Simulation summary

- monoclinic C8PbSi7 (Pm): PET-OMAD-S+D3(BJ) (machine-learned potential) (remark: without LO-TO splitting) highest Γ-point phonon frequency 939 1/cm